Calculated properties

compound, symmetry, theory, density [g/cm³], energy above competing phases [meV/atom], cohesive energy [eV/atom], states at Fermi level [per eV per atom]
Ba2YMoO6, Fm-3m, r2SCAN, 6.23, -19, 6.16, 0.29
Zr5C4O, R-3m, r2SCAN, 6.67, 49, 7.57, 0.30